First-principles data

r2SCAN-D4/SMD//B3LYP-D4 with no outer waters run on aqueous conversion of [Zr(C4H4O4)(OH)2(H2O)2] (distorted octahedral, singlet, ligand bound by 2 carboxyl O) to [Zr(C4H5O4)(OH)3(H2O)2] (octahedral, singlet, ligand bound by 1 carboxyl O, protonated at carboxyl O), balanced by liquid water; ligand, in any protonation state: succinate (remark: not checked against measurements) finished: standard Gibbs energy change at 25 °C = -6.4 kJ/mol
r2SCAN+rVV10 run on SiO2(101) surface in the α-cristobalite phase with a silanol number of 4.9 OH/nm² (single silanols), etch step (*CH2)Si(CH3)3 + HF(g) + NH3(g) → *CH3 + NH3(g) + SiF(CH3)3(g) (HF breaking the last Si-C back bond, with NH3 as the proton's relay), 1.63 nm² cell (remark: not checked against measurements) finished: total adsorption energy of the two co-adsorbed reactants (negative for exothermic adsorption) = -1.63 eV, reaction energy ΔE_r (free reactants → free products) = -1.31 eV, reaction energy from separated reactants to separated products at the most favorable site found = -1.37 eV, E(adsorbed products) − E(separated reactants) = -2.34 eV, energy cost of releasing both volatile products from the surface into the gas phase = 1.03 eV
rev-vdW-DF2 run on H2* dissociation to 2 H* on Mo(110) pre-covered with 6.2 I atoms/nm², 1.12 nm² cell (remark: not checked against measurements) finished: energy change of the surface reaction, each species adsorbed on its own = -1.02 eV
ωB97M-V//r2SCAN+rVV10 run on N2H4 adsorbed on hydroxylated monoclinic HfO2(001), with 7.6 bridging OH per nm², coverage 0.95 per nm², intact (remark: not checked against measurements) finished: adsorbate binding energy E_b (more negative = stronger binding) = -1.44 eV
RPBE//r2SCAN+rVV10 run on slab of Ge(111) whose top-layer atoms are each capped with one H, etch step (*Ge)SiI3 → *GeI + SiI2(g) (SiI2 leaving), 1.25 nm² cell (remark: r2SCAN+rVV10 missed its lab check on barriers) finished: reaction barrier height = 1.20 eV, activation energy of the reverse reaction starting from the adsorbed products = 0.46 eV, overall energy barrier (largest increase from any state to a subsequent one, including desorption) = 1.20 eV
rev-vdW-DF2 run on the reaction Ir(CO)* → Ir* + CO* on Al/Ir-terminated IrAl(110) precovered with 6.8 Al(CH3) per nm², 1.02 nm² cell (remark: this method puts whole depositions too far uphill; the layer rearranges into a higher form than its reference, and a lower one may exist) finished: energy change of the surface reaction, each species adsorbed on its own = 1.98 eV
LAK on r2SCAN geometries run on P-4m2 GaAlAs2 doped with 1.4×10²¹ cm⁻³ Zn (12.5% of the Ga sites), ordered alloy, periodic array of neutral dopants, at the undoped r2SCAN lattice, no spin-orbit coupling (remark: not checked against measurements) finished: doped-to-undoped band velocity ratio at the Fermi surface, corrected for supercell band folding = 0.99, unfolded spectral weight at the Fermi level = 83 %, site-projected band weight on Zn (Fermi surface) = 5.6 %, host band weight on the substitution site before doping (at the Fermi surface) = 2.0 %
r2SCAN on r2SCAN+rVV10 geometries run on bare (10-10) face of AlN, O atom (in C5H2F5O2; bonded to C, and to Al of the surface; accepting an H bond from O) of reacted hexafluoroacetylacetone (enol) (split into C5H2F5O2 (on Al and N) and F (on Al)), coverage 1.08 per nm² (remark: other products may be lower) finished: net Bader charge of the oxygen atom in the ground state = -1.30 e, final-state partial charge on O from Bader analysis, including the charge of the core hole = -0.76 e, screening electrons gained by the adsorbate with the core hole (Bader count, which overstates charge transfer) = 0.31
RPBE on rescaled r2SCAN geometries run on TiSi2 (Cmcm), free-standing 0.45 nm diameter [100] nanowire, 4 atoms per repeat, as TiSi3 (remark: partly reconstructed from the ideal cut) finished: maximum atomic magnetic moment = 1.28 μ_B, minimum local magnetic moment (negative if antiparallel to the largest) = -0.03 μ_B, signed sum of atomic magnetic moments in the 4-atom cell = 1.23 μ_B
r²SCAN run on amorphous oxide with a metal composition of In:Ga:Zn = 5:1:3, O atom (bonded to 2 In and 2 Zn; 3.65 Å from the defect) at an O vacancy with one H 3.8 Å away (charge -1; as H on metal; the missing O was bonded to 1 Ga and 2 Zn; the metals nearest to the vacant site are In at 1.6 Å, In at 1.8 Å, Zn at 1.9 Å, Zn at 3.5 Å and In at 3.6 Å) (remark: not checked against measurements; a learned potential made the glass; it may ionize in a larger cell; metals trap two of the electrons, and in HSE06 such forms are almost never as stable as charge +1; without the cell's charged background, about 0.2 eV higher per unit of positive charge; with the core hole its sign may differ) finished: O 1s binding energy shift in the initial-state approximation, relative to the O mean in the pristine film = -0.26 eV, initial-state oxygen 1s core-electron binding energy minus that of the same atom without the defect = -0.07 eV
harmonic transition-state theory on RPBE//rev-vdW-DF2 run on scission of surface-bound CHCHCCHCO into surface-bound CHCHCCH and CO on Ir(100) finished: decadic logarithm of the forward rate coefficient in s⁻¹ at 200 °C = 9.8, decadic logarithm of the forward rate coefficient in s⁻¹ at 300 °C = 10.4, decadic logarithm of the forward rate coefficient in s⁻¹ at 400 °C = 10.8, log10 of the reverse rate constant in s⁻¹ at 300 °C, per site at unit coverages = -0.8
ωB97X-D3(BJ) run on gas-phase insertion TaH3Cp2 + SiCl2 → TaH2(SiHCl2)Cp2 finished: entropy of reaction at 298 K and 1 bar = -182.1 J/(mol K), ΣZPE(products) − ΣZPE(reactants) = 10.2 kJ/mol